* intermetallic IrAl in Pm-3m, Sc diffusing by the vacancy mechanism, substituting for Al, as a complex with a vacant Al site: RPBE on r2SCAN geometries (remark: not checked against measurements; activation energies built on it missed their lab check) migration barrier (in all three dimensions) 2.82 eV, top of the highest hop in which the guest moves (above the lowest guest-vacancy pair) 2.82 eV